DFT results

4H-Ge, ε_biax = -3% in the (10-10) plane; Tersoff (force field); lowest optical phonon frequency at Γ (imaginary shown as negative) 72.49 cm⁻¹
HfZr2NbSi4 [Pmm2]; PET-OMat-S (machine-learned potential); lowest optical phonon frequency at Γ (imaginary shown as negative) -40.41 cm⁻¹
CsRe2P2 [I4/mmm], on the lattice of CsMn2P2; PET-OMat-S (machine-learned potential); lowest optical phonon frequency at Γ (imaginary shown as negative) 68.81 cm⁻¹
Co10NiCu [P3m1]; EAM (force field); lowest optical phonon frequency at Γ (imaginary shown as negative) 34.87 cm⁻¹
ordered Mg0.5Cd0.5S [R3m], ε_biax = -2% in the (0001) plane; PET-OMat-S (machine-learned potential); lowest optical phonon frequency at Γ (imaginary shown as negative) 58.11 cm⁻¹
ordered Cd0.5Hg0.5S [P-4m2], ε_biax = -1.5% in the (001) plane; Stillinger-Weber (force field); lowest optical phonon frequency at Γ (imaginary shown as negative) 103.0 cm⁻¹
MgLu2O4 [I4/mmm]; MACE-MPA-0+D3(BJ) (machine-learned potential); lowest optical phonon frequency at Γ (imaginary shown as negative) -123.6 cm⁻¹
WVN2 [C2/c]; PET-OMat-S (machine-learned potential); lowest optical phonon frequency at Γ (imaginary shown as negative) -68.27 cm⁻¹
Ag2CdSn [P3m1]; MACE-MPA-0 (machine-learned potential); lowest optical phonon frequency at Γ (imaginary shown as negative) 27.38 cm⁻¹
BiInNi2O6 [R3]; PET-OMat-S (machine-learned potential); lowest optical phonon frequency at Γ (imaginary shown as negative) 133.3 cm⁻¹
ordered Cd0.5Zn0.5O [R3m], under 4 GPa; DFT (PBEsol); lowest optical phonon frequency at Γ (imaginary shown as negative) 50.68 cm⁻¹
Zr3C [P6322]; DFT-LDA; lowest optical phonon frequency at Γ (imaginary shown as negative) 58.10 cm⁻¹